Calculated properties

ωB97M(2) with measured sublimation enthalpies run on the reaction Rh(MeCp)(chd)(g) + 24 H2O(g) → Rh(s) + 12 CO2(g) + 63/2 H2(g), chd: 1,3-cyclohexadiene (remark: the same calculation in ωB97M-V missed its lab check) finished: reaction enthalpy at 298 K = 9.20 eV
ωB97M-V with measured sublimation enthalpies run on reaction MoO2(acac)2(g) + 2 SiH4(g) → Mo(s) + 2 Hacac(g) + 2 SiO(g) + 3 H2(g), Hacac: acetylacetone (enol), acac: acetylacetonate (remark: this method missed its lab check) finished: reaction enthalpy at 298 K = 1.51 eV
ωB97M(2) with measured sublimation enthalpies run on reaction 5/2 AlH3(N(CH3)3)(g) + 1/2 [RuF5]2(g) → Ru(s) + 5/2 AlHF2(g) + 5/2 N(CH3)3(g) + 5/2 H2(g) (remark: the same calculation in ωB97M-V missed its lab check) finished: reaction enthalpy at 298 K = -9.82 eV
ωB97M-V with measured sublimation enthalpies run on reaction Ir(cod)Cp(g) + 13 (CH3)2NNH2(g) → Ir(s) + 13 CH3NCH2(g) + 13 HCN(g) + 43/2 H2(g), cod: 1,5-cyclooctadiene (remark: this method missed its lab check) finished: reaction enthalpy at 298 K = 17.85 eV
ωB97M(2) with measured sublimation enthalpies and rev-vdW-DF2's formation energy of the solid run on reaction Ni(tmeda)Cl2(g) + 3 SiH2Cl2(g) → NiSi2(s) + tmeda(g) + SiCl2(g) + 6 HCl(g), tmeda: tetramethylethylenediamine (remark: the same calculation in ωB97M-V missed its lab check) finished: reaction enthalpy at 298 K = 4.69 eV
ωB97M(2) with measured sublimation enthalpies and rev-vdW-DF2's formation energy of the solid run on reaction 3 RhF6(g) + 17/6 Si3H8(g) → Rh3Si4(s) + 9/2 SiF4(g) + 34/3 H2(g) (remark: the same calculation in ωB97M-V missed its lab check) finished: reaction enthalpy at 298 K = -59.81 eV